We ran r2SCAN on Heusler AlScPd2 (remark: the lattice has imaginary phonons at 295 K in one or more functionals) and found that its lattice constant a is 6.343 Å.
We ran RPBE on fluorite-type ScH2 (space group Fm-3m) and found that its lattice constant a is 4.818 Å. Measurements on it find a = 4.783 Å (fluorite type).
We ran PBEsol on SrTiO3 crystallized in a perovskite lattice ((001) film clamped to the lattice of SrNbO3, space group Ima2, pseudocubic axes a ≤ b) (remark: not checked against measurements) and found that its lattice constant a is 4.009 Å, its lattice constant b is 4.009 Å, its lattice constant c is 3.806 Å, its volume per formula unit is 61.17 Å³ and its mean bond angle at the anions that join octahedra is 166.4 degrees.
We ran r2SCAN on polar orthorhombic HfO2 (space group Pca2_1) with 3.12% of the cations replaced by Al and 3.12% by Nb (fully relaxed, single Hf30AlNbO64 SQS) (remark: not checked against measurements) and found that its lattice constant a is 5.249 Å, its lattice constant b is 5.013 Å and its lattice constant c is 5.048 Å.
We ran PBEsol on Ruddlesden-Popper Sr2TiO4 with 2 Ca for Sr in 4 formula units (lowest arrangement found, stress-free, space group Cm, the ideal Ruddlesden-Popper cell's axes a ≤ b) (remark: not checked against measurements; its symmetry isn't settled) and found that its lattice constant a is 3.867 Å, its lattice constant b is 3.870 Å, its lattice constant c is 12.281 Å, its volume per formula unit is 91.90 Å³ and its mean bond angle at the anions that join octahedra is 174.6 degrees.
When wz-GaN with Hf and compensating vacancies on 12.5% and 4.17% of the cation lattice sites, respectively (fully relaxed, single Ga40Hf6N48 SQS) is calculated with HSE06 (remark: not checked against measurements), the lattice constant a is 3.246 Å and the lattice constant c is 5.164 Å.
We ran LDA on a SrTiO3/LaAlO3 superlattice (perovskite structure, (001) orientation) (1/1 cation monolayers per period, no external stress, P4bm phase, a ≤ b in pseudocubic notation) (remark: not checked against measurements) and found that its lattice constant a is 3.784 Å, its lattice constant b is 3.784 Å, its lattice constant c is 3.834 Å, its volume per formula unit is 54.88 Å³ and its mean bond angle at the anions that join octahedra is 170.1 degrees.
We ran r2SCAN+rVV10 on AlN:Ca,Ta (16.7 and 8.33 cat%, respectively), layered hexagonal structure with the layers fixed flat (fully relaxed, single Al36Ca8Ta4N48 SQS) (remark: not checked against measurements) and found that its lattice constant a is 3.450 Å and its lattice constant c is 4.285 Å.
We ran r2SCAN on layered hexagonal AlN alloyed with Gd (41.7% of the cation sublattice), flat layers imposed (fully relaxed, single Al28Gd20N48 SQS) (remark: not checked against measurements) and found that its lattice constant a is 3.609 Å and its lattice constant c is 4.767 Å.
We ran PBEsol on the layered hexagonal polymorph of ZnO with its layers kept planar (lattice-matched in plane to wurtzite (0001), biaxially strained by +2%) (remark: not checked against measurements) and found that its lattice constant a is 3.294 Å and its lattice constant c is 4.730 Å.
When wurtzite Al0.926Zn0.037Ti0.037N, 180° domain wall, (10-10) wall plane (zigzag IDB* wall, 1 random configuration, cell size 216 sites) is calculated with r2SCAN+rVV10, the lattice constant a (of a single domain) is 3.117 Å and the lattice constant c (of a single domain) is 4.986 Å.
When barium-doped HfO2 in the polar Pca2_1 phase, Ba on 3.12% of cation sites with compensating V_O on 1.56% of O sites ((111) epitaxial film, 0% biaxial strain, alloy modeled by one Hf31BaO63 SQS) is calculated with r2SCAN (remark: not checked against measurements), the lattice constant a is 5.268 Å, the lattice constant b is 5.034 Å and the lattice constant c is 5.084 Å.
When La-doped wurtzite AlN with La on 16.7% of cation sites ((0001) epitaxial film, -1% biaxial strain, alloy modeled by one Al40La8N48 SQS) is calculated with r2SCAN+rVV10 (remark: not checked against measurements), the lattice constant a is 3.213 Å and the lattice constant c is 5.227 Å.
When ZnO:Na,Al (16.7 and 16.7 cat%, respectively), layered hexagonal structure with the layers fixed flat (fully relaxed, single Zn32Na8Al8O48 SQS) is calculated with r2SCAN+rVV10 (remark: not checked against measurements), the lattice constant a is 3.456 Å and the lattice constant c is 4.328 Å.
When calcium-doped Hf0.5Zr0.5O2 in the polar Pca2_1 phase, Ca on 3.12% of cation sites with compensating V_O on 1.56% of O sites (fully relaxed, single Zr16Hf15CaO63 SQS) is calculated with r2SCAN (remark: not checked against measurements), the lattice constant a is 5.269 Å, the lattice constant b is 5.056 Å and the lattice constant c is 5.099 Å.
When lanthanum-doped Hf0.75Zr0.25O2 in the polar Pca2_1 phase, La on 6.25% of cation sites with compensating V_O on 1.56% of O sites (fully relaxed, single Hf23Zr7La2O63 SQS) is calculated with LDA (remark: not checked against measurements), the lattice constant a is 5.218 Å, the lattice constant b is 5.012 Å and the lattice constant c is 5.050 Å.